Crystal	System	Method	Remark	Result
amorphous SiO2 with 1.4 free OH per nm²	top Si atom (originally bonded to 4 O) carrying 1 CH3COO (the surface has 1 H on its O atoms), 1.45 nm² cell	r2SCAN+rVV10	one patch of a glass that a learned potential made; the site is in a strained three-membered ring; the surface is metastable, as it has a lower form	Bader charge of the Si atom 3.34 e; total Bader charge of the ligands -0.83 e; outward displacement of the Si atom -0.25 Å; length of the Si atom's shortest bond to the surface 1.60 Å; number of the Si atom's remaining bonds to the surface 2
monoclinic ZrO2	Si_Zr	DFT (r2SCAN)	this charge state isn't settled	Bader charge of the Si atom (defect charge +4) 3.31 e; Bader charge of the Si atom (defect charge +3) 3.31 e; Bader charge of the Si atom (defect charge +2) 3.29 e